Crystal  System  Method  Remark  Result
a free-standing (001) film of 6 cation layers cut from tetragonal (P42/nmc) ZrO2  indexed on a 3.6 × 3.6 × 5.2 Å cell, with 2 × (O replaced by NH) on each face per 26 Å² cell  one-shot HSE06 on r2SCAN+rVV10 orbitals and geometries  not checked against measurements; the bare film is only metastable  energy change from the bare film (per O replaced by NH, taking up NH3 and giving off H2O, negative if favorable) 1.080 eV
t-Hf0.5Zr0.5O2 (001) slab in vacuum (P42/nmc, 6 cation layers)  3.6 x 3.6 x 5.2 Å reference cell for hkl, interleaved Hf and Zr planes, top and bottom surfaces each with 2 HF adsorbed per 26 Å² cell  r2SCAN on r2SCAN+rVV10 geometries  not checked against measurements; the bare film is only metastable; it may have no barrier to the lower form; only metastable  energy change from the bare film (per HF taken up, negative if favorable) -1.659 eV